P_Si near the interface of SiO2 with the polar (0001) and (000-1) faces of 4H-SiC, 2.3 Å into the amorphous SiO2 from interface 2, the C face, (000-1), of 4H-SiC against SiO2, at a site bonded to 1 C + 3 O by HSE06 (remark: one site in one model; shallow levels aren't counted; its depth differs with its charge) → stable charge across the gap of 4H-SiC 1 e